Simulation summary

Q: What does vdW-DF-cx give for CsAuS (space group Cmcm, no. 63)?
A: The density is 6.22 g/cm³ and the energy above competing phases is -32 meV/atom.

Task: estimate the r2SCAN meta-GGA result for Sr2Ti2O5 (space group P4/mmm, no. 123).
Answer: density 4.90 g/cm³, energy above competing phases 33 meV/atom, cohesive energy 6.22 eV/atom and states at Fermi level 0.27 per eV per atom

Q: What does r2SCAN meta-GGA give for BaP4S (space group P2_1/m, no. 11)?
A: The density is 3.26 g/cm³, the energy above competing phases is 168 meV/atom, the cohesive energy is 3.73 eV/atom and the states at Fermi level is 0.02 per eV per atom.

Q: What does r²SCAN+D4 give for LaAsTe (space group P2_1/m, no. 11)?
A: The density is 6.46 g/cm³ and the energy above competing phases is 17 meV/atom.